crystal; space group; system; method; remark; ΔE_sub [eV]
AlZr3C2 MAX phase; -; Cd substitutional on Zr (6-fold site), 1 in every 18 substituted; r²SCAN+SOC; -; 5.77
2H-MoSe2; P63/mmc; Hf substituting for Mo, 1 in 8; MACE-MPA-0+D3(BJ) (machine-learned potential); -; -0.87
V3Cu2; I4/mmm; Pd substituting for Cu, 1 in 10; r2SCAN; -; -0.67
Al6Fe; Cmcm, No. 63; Sc substitutional on Al (site 2 of 3), 1 in every 24 substituted; vdW-DF3-opt1; doubtful: it includes the strain energy of another functional's geometry; -0.61
LuCo3B2; P6/mmm; Zr substituting for Lu, 1 in 6; PET-OMat-S (machine-learned potential); -; -0.24
Bi2In2Se5; P-3m1, No. 164; Ga substitutional on In, 1 in every 14 substituted; rVV10; -; 0.04
YAG (Al5Y3O12); -; Zr substitutional on Y, 1 in every 12 substituted; HSE06; -; 2.20
wurtzite-derived ZnSiN2; -; In substitutional on Si, 1 in every 8 substituted; PBEsol; -; 5.88
ordered Ge0.5Si0.5O2; Cmmm, No. 65; P substitutional on O (next to 2 Ge and 1 Si), 1 in every 32 substituted; r2SCAN; -; 8.97
Ag7Al3; Pm; Au substituting for Ag (site 3 of 7), 1 in 28; r²SCAN+SOC; doubtful: it includes the strain energy of another functional's geometry; -0.35
InAgAu2Y3Mg2; Cm, No. 8; Pd substitutional on Au, 1 in every 6 substituted; PET-OMAD-S (machine-learned potential); -; 0.07
TlBaAs; P3m1, No. 156; Pt substitutional on Tl, 1 in every 9 substituted; r2SCAN; doubtful; 0.27
ordered Ge1.5Si3.5C; Cm, No. 8; N substitutional on C (next to 2 Ge and 2 Si), 1 in every 6 substituted; r²SCAN+SOC; doubtful: it includes the strain energy of another functional's geometry; -0.34
cubic GaMo4Se8; -; Fe substitutional on Ga, 1 in every 4 substituted; r²SCAN+rVV10; -; 1.21
Sc3Rh2In4; P-6; Cd substituting for In (12-fold site), 1 in 12; HSE06; -; 0.68
B20 AlPt; P213, No. 198; Ru substitutional on Pt, 1 in every 16 substituted; AM05; doubtful: it includes the strain energy of another functional's geometry; 1.43
In3Ir; P42/mnm, No. 136; Al substitutional on In (8-fold site), 1 in every 24 substituted; vdW-DF-C09; doubtful: it includes the strain energy of another functional's geometry; -0.46
blue gold (In2Au); -; Y substitutional on In, 1 in every 16 substituted; r²SCAN+SOC; doubtful; -1.12
Cu4Ag3; R3, No. 146; Pd substitutional on Cu (site 1 of 2), 1 in every 16 substituted; SevenNet-l3i5 (machine-learned potential); -; -0.44
CuHg2GaSe4; I-42m; Sb substituting for Hg, 1 in 8; HSE06; doubtful: it includes the strain energy of another functional's geometry; 2.15
tetragonal perovskite HfSrO3; -; Rh substitutional on Sr, 1 in every 6 substituted; SOGGA; -; 9.16
Al2O3; Pbcn; Se substituting for Al, 1 in 16; HSE06; -; 10.35
Zn3V2O8; Cmce; Ir substituting for V, 1 in 4; SCAN+rVV10; doubtful: it includes the strain energy of another functional's geometry; 8.93
Sn2KI5; Fmmm, No. 69; Ag substitutional on Sn, 1 in every 8 substituted; PBEsol; -; 1.69
1T-TiS2; -; Re substitutional on Ti, 1 in every 9 substituted; PET-MAD-S 1.6 (machine-learned potential); doubtful: it includes the strain energy of another functional's geometry; 3.93
palmierite-type Ba3Nb2O8; R-3m; Sb substituting for Nb, 1 in 4; r2SCAN; -; 5.41
TiAl3-type Pt3V; -; Au substitutional on Pt (site 1 of 2), 1 in every 24 substituted; HSE06; -; 0.44
GeS2; I-42d, No. 122; I substitutional on S, 1 in every 20 substituted; PBEsol; -; 1.23
Co5Fe3; P4mm, No. 99; Ni substitutional on Co (site 1 of 5), 1 in every 20 substituted; MACE-MPA-0 (machine-learned potential); -; 0.17
Sn2Hf3S2Se8; P-3m1, No. 164; Pb substitutional on Sn, 1 in every 6 substituted; r2SCAN; doubtful: it includes the strain energy of another functional's geometry; 1.13
Al4RhEuSi2; P4/mmm, No. 123; Pd substitutional on Rh, 1 in every 4 substituted; PBEsol; -; 0.56
ordered Rb0.5K0.5SnBi; P3m1, No. 156; Sb substitutional on Bi (site 2 of 2), 1 in every 8 substituted; PBEsol; -; -0.18